Computed values

According to PBEsol on r2SCAN geometries, an extra Au atom in amorphous La2O3 (charge +1, Fermi level at mid-gap, mean over cells' lowest sites) (remark: not checked against measurements; a learned potential made the glass; the glass settled further in some cells) has an insertion energy relative to bulk Au of 0.84 eV and a solution energy relative to a free Au atom of -2.89 eV. At the r2SCAN+rVV10 on rescaled r2SCAN geometries level, Br trapped at a vacancy of Au in purple gold (AuAl2) [Fm-3m, cubic] (Br neighboring 8 Al, incl. Au vacancy formation, μ_Br from Br2(g), μ_Au from pure Au) (remark: not checked against measurements) shows an E_sol (no ZPE) of 2.63 eV and an energy of solution corrected for zero-point vibrations using r2SCAN frequencies of 2.63 eV. According to PBEsol on r2SCAN geometries, La_Si in trinickel silicide (Ni3Si) [Pm-3m, cubic] (remark: not checked against measurements) has a solution energy of La relative to bulk La and bulk Si of 3.41 eV. At the RPBE on r2SCAN geometries level, Ge on Al's site in RhAl [Pm-3m] (remark: not checked against measurements) shows a solution energy of Ge relative to bulk Ge and bulk Al of 1.79 eV.